{"compound": "TaVNb₂O₁₀", "space_group": "Cm, #8", "method": "PBEsol", "volume [Å³ per atom]": 13}
{"compound": "NaLaHf₂O₆", "space_group": "P4/mmm, #123", "method": "HSE06", "calculated smallest direct gap [eV]": 5.313}
{"compound": "L12 MnZn3", "space_group": "Pm-3m", "system": "spins alternating (111) planes", "method": "RPBE", "magnetic moment [μB per atom]": 0.0}
{"compound": "NiAs-type titanium monosulfide", "system": "uniaxial [0001] strain of -1.6%", "method": "PBE", "density of states within about 0.2 eV of the Fermi level [states/eV per atom]": 0.617}
{"compound": "Ni₄Si₃Ge", "space_group": "Pm, #6", "system": "-1.2% biaxial strain parallel to (010)", "method": "PBEsol", "longest distance from Ge to its first shell of neighbours [Å]": 2.726, "strain normal to the (010) plane [%]": 1.638}
{"compound": "hexagonal sodium antimonide", "space_group": "P6₃/mmc, #194", "system": "+1.5% biaxial strain parallel to (0001)", "method": "PBEsol", "strain normal to the (0001) plane [%]": -0.264}
{"compound": "Ga₃NAs₂", "space_group": "P3m1, #156", "system": "uniaxial [0001] strain of -0.5%", "method": "PBE+D4", "density of states within about 0.2 eV of the Fermi level [states/eV per atom]": 0.103}
{"compound": "SrB₂VO₆", "space_group": "R3̄, #148", "method": "PBE+U", "lattice constant a [Å]": 4.949, "lattice constant c [Å]": 16.31}